Computed values

WTaZr3C5 (R3m) | r²SCAN+SOC | density of states within about 0.4 eV of the Fermi level: 0.256 states/eV per atom
Al2Ir3Mn (P-3m1), Hg at the Al position (Hg(Al)), 1-in-12 replacement | r2SCAN meta-GGA | density of states within about 0.4 eV of the Fermi level: 0.339 states/eV per atom | spin polarisation near the Fermi level: 53.44 % | largest spin moment on one atom: 3.822 μB
La8P3Se5 (R-3m), neutral Se-on-P antisite defect (Se(P)), periodic cell with 32 atoms | r²SCAN+rVV10 | density of states within about 0.4 eV of the Fermi level: 0.450 states/eV per atom
Zn2Mg7Ca3 (C2/m) | r2SCAN meta-GGA | density of states within about 0.4 eV of the Fermi level: 0.553 states/eV per atom
CrTi3Zr2N6 (C2/m), neutral Ti vacancy (V(Ti)) (site 1 of 2), periodic cell with 24 atoms | DFT (PBEsol) | density of states within about 0.4 eV of the Fermi level: 0.366 states/eV per atom | spin polarisation near the Fermi level: -1.37 % | net spin moment of the cell: 3.589 μB | largest spin moment on one atom: 1.816 μB
Ti3Zr3GeSi2 (P31m) | optB86b-vdW | density of states within about 0.4 eV of the Fermi level: 0.801 states/eV per atom
inverse perovskite InSc3N | revTPSS | density of states within about 0.4 eV of the Fermi level: 0.471 states/eV per atom
Pt5S2Se6Te2 (Cm), neutral Pt vacancy (V(Pt)) (next to 4 Se and 2 Te), periodic cell with 30 atoms | HSE06+D3(BJ) | density of states within about 0.4 eV of the Fermi level: 0.218 states/eV per atom
WNb4HfC4 (P-1) | MS0 | density of states within about 0.4 eV of the Fermi level: 0.401 states/eV per atom
YSi3 (I4/mmm) | vdW-DF-cx | density of states within about 0.4 eV of the Fermi level: 0.371 states/eV per atom
HgGeTe (P3m1), Ga at the Hg position (Ga(Hg)), 11.1% Ga doping | r²SCAN+rVV10 | density of states within about 0.4 eV of the Fermi level: 0.263 states/eV per atom
PtAg15 (P-6m2), neutral C interstitial, 32-atom cell | r2SCAN meta-GGA | density of states within about 0.4 eV of the Fermi level: 0.261 states/eV per atom